{"formula": "BaAgBi₃", "sg": "No. 31", "xc": "r²SCAN+rVV10", "volume [Å³ per atom]": 32.6}